Calculated properties

We ran MACE-MPA-0 (machine-learned potential) on gold indium tin antimonide (Au2InSn2Sb) [P-4m2] and found that its elastic stiffness coefficient c44 is 2.41 GPa.

When HgZnC2O6 [R-3] is calculated with MACE-MPA-0 (machine-learned potential), the elastic stiffness coefficient c44 is 14.66 GPa, the νH is 0.390, the polycrystalline longitudinal elastic wave velocity vl is 4.807 km/s, the polycrystalline shear wave velocity is 2.041 km/s and the Debye temperature derived from elastic moduli is 306.6 K.

We ran MACE-MPA-0 (machine-learned potential) on Lu2PN [P4/mmm] and found that its elastic stiffness coefficient c44 is 80.46 GPa, its νH is 0.228, its polycrystalline longitudinal elastic wave velocity vl is 5.226 km/s, its polycrystalline shear wave velocity is 3.100 km/s and its Debye temperature derived from elastic moduli is 393.4 K.

When NbC (Fm-3m) is measured, the C44 is 150 GPa (rock salt, single crystal), the Poisson's ratio is 0.22 (298 K) and the Debye temperature is 637 K (NaCl type, 298 K, diffraction, X-ray Debye-Waller factors). We ran DFT-PBE on rock salt niobium monocarbide [Fm-3m] and found that its elastic stiffness coefficient c44 is 173.4 GPa, its νH is 0.220, its polycrystalline longitudinal elastic wave velocity vl is 8.653 km/s, its polycrystalline shear wave velocity is 5.185 km/s and its Debye temperature derived from elastic moduli is 762.0 K.